Computed values

With r²SCAN0, we obtain for La10OSe14 (space group I41/acd) (on the r2SCAN+rVV10 structure) a calculated electronic band gap of 3.21 eV.